Computed values

With r²SCAN+rVV10, we obtain for monoclinic PbThO3 [C2/m] (spin-restricted) a volumetric mass density of 9.45 g/cc and a cohesive energy per atom of 6.53 eV per atom.

With r²SCAN, we obtain for monoclinic SrSb2 [P21/m] a cell volume per atom of 32.5 Å³/atom.

With r²SCAN, we obtain for SrCaMnSb2 [Cc] (transition: Néel) an energy cost of spin disorder of 38 meV per spin, a fraction of the local moment magnitude retained in the spin-disordered state of 101 % and a P(spin-disordered) − P(spin-ordered) of 0.1 GPa.

Calculations on orthorhombic Be11C4N2 [Amm2] with r²SCAN yield a theoretical smallest direct band-gap energy Eg,dir of 1.71 eV.

Calculations on Tl4Cr8O25 [Cm] with r²SCAN+U yield a volumetric mass density of 4.65 g/cc and a ΔE vs. competing phases of 43 meV per atom.

Calculations on cubic Rb2LiTiF6 [Fm-3m] with r²SCAN+U yield a volumetric mass density of 4.02 g/cc and a ΔE vs. competing phases of -22 meV per atom.

With r²SCAN, we obtain for Be2VN3 [Cmc21] a volumetric mass density of 3.55 g/cc and a cohesive energy per atom of 5.53 eV per atom.

Calculations on monoclinic sodium tetrafluoroferrate [P21/c] with r²SCAN+U yield a magnetic moment of 0.00 μB per atom.